Computed values

Crystal, Symmetry, System, Functional, Remark, Result
Ta, Im-3m, "O trapped at a vacancy, O next to 5 Ta", PBEsol on rescaled r2SCAN geometries, not checked against measurements, "binding energy Eb between the vacancy and the O interstitial (zero-point vibrations omitted, positive if binding is favourable) 1.03 eV; trapping energy of interstitial oxygen at the vacancy (positive if trapping is favourable, including r2SCAN zero-point energy) 1.03 eV"
the gas-phase dissociation VOF → VF + O, -, -, CCSD(T)//ωB97X-D3(BJ), not checked against measurements; some of this molecule's thresholds have a large triples correction, dissociation energy at 0 K 6.67 eV
vacuum-separated HfO2 (101) slab containing 8 cation planes and constructed from the non-centrosymmetric orthorhombic structure (space group Pca2_1), -, "polar c axis, coverage of 4 H2O per 36 Å² on each face", r2SCAN+rVV10, not checked against measurements; it may have no barrier to the lower form; some molecules are loosely bound and turn easily; sensitive to the arrangement of H; only metastable; the k-mesh can miss a band edge, ionisation potential at the positive polar surface 4.61 eV; ionization energy of the negative polar surface 6.86 eV; electron affinity χ of the positively poled surface 1.26 eV; electron affinity χ of the negatively poled surface 3.50 eV; calculated VBM–CBM gap (counting any surface states) 3.36 eV
BN, F-43m, "intrinsic stacking fault on (111), under 2% compressive biaxial strain in the plane", HSE06 on r2SCAN geometries, -, "fault-induced potential step ΔV (electron potential energy), crossing towards the cation face 0.061 eV"
vacant O site near the junction of HfSiO4 with the (001) surface of Si, -, "5.7 Å into amorphous HfSiO4 from interface 2, the lower (001) face of Si against HfSiO4, site bonded to 2 Si", TASK, one site in one model; one charge is only metastable; not converged with the cell's size; a lower structure may be missing; the same calculation in HSE06 missed its lab check, "Et − Ev (+2/0), Si -0.35 eV"
Ca-doped wurtzite ZnO with Ca on 8.33% of cation sites, -, "fully relaxed Zn44Ca4O48 supercell, one special quasi-random structure", PBEsol, not checked against measurements, a lattice parameter 3.272 angstrom; c 5.229 angstrom
bare Ru(0001), -, "reaction Ru(C6H6)(chd) → C12H13Ru* + H* (by C-H scission; Ru(C6H6)(chd) = (benzene)(1,3-cyclohexadiene)ruthenium) at a full inhibitor layer of aniline (bound by aniline → C6H6N* + ½ H2; 1.9 per nm²), less one molecule per cell,, 1.57 nm² cell", r2SCAN+rVV10, not checked against measurements, ΔE_rxn (separated reactants → adsorbed products) -2.76 eV
substitutional Ni at a site 2.4 Å below the Al(111) surface, -, -, RPBE on rescaled rev-vdW-DF2 geometries, the same calculation in rev-vdW-DF2 missed its lab check on pure metals, "substitutional incorporation energy of Ni from its ferromagnetic elemental solid, with the displaced Al placed in solid Al -0.68 eV; energy of segregation from the corresponding site 4.7 Å deep to this site (negative if favorable) 0.07 eV"
rutile SnO2, P42/mnm, "Li on Sn's site, charge -3, no free-carrier scattering, 1e20 defects/cm³, averaged over directions", PBEsol (partly with r2SCAN force constants) + T-matrix and Boltzmann transport, the same calculation in r2SCAN missed its lab check on dopants that give free carriers; the defect's scattering is probably a little low, phonon thermal conductivity at room temperature with defect-induced force-constant changes but no mass difference 22.2 W m-1 K-1
bare Rh(111), -, "N atom (bonded to 2 H and N, and to Rh of the surface; one of 2 alike) of intact adsorbed N2H4, coverage 1.01 per nm²", PBEsol ΔSCF on r2SCAN+rVV10 geometries, -, BE(N 1s) relative to the Fermi edge with single-line experimental calibration 401.10 eV
oxygen vacancy near the a-SiO2/a-InGaZnO4 interface (model 2), -, "site with 1 In and 1 Si neighbors in amorphous SiO2, 1.8 Å away from interface 2", HSE06, one site in one model; not converged with the cell's size; this method missed its lab check, effective correlation energy U_eff at charge state +1 -1.19 eV
bare a-InGaZnO4, -, "surface O atom (bonded to In, and to C and Al of the adsorbate; 0.7 Å above the adsorbate-free surface's top heavy atom) beside reacted AlMe2Cl (split into CH3AlCl (on O) and CH3 (on O)), adsorbed at a surface density of 0.86 × 10¹⁴ per cm²", PBEsol ΔSCF on r2SCAN+rVV10 geometries, "its lab check passed, but had no case like this; one small patch, and a learned potential made the glass; other products may be lower", "O 1s BE (vs. E_vac of the adsorbate-free surface, one-point calibration to experiment) 538.16 eV; O 1s binding energy shift relative to the substrate peak 2.07 eV"